First-principles data

TiN (titanium nitride); rev-vdW-DF2; closest N–N separation 2.991 Å; shortest N-Ti interatomic distance 2.115 Å; closest Ti–Ti separation 2.991 Å
boundary in a bicrystal of WC-type TaN twinned on (11-24); r2SCAN; shortest nitrogen-nitrogen distance 2.64 Å; d_min(N-Ta) 1.99 Å; shortest tantalum-tantalum distance 2.78 Å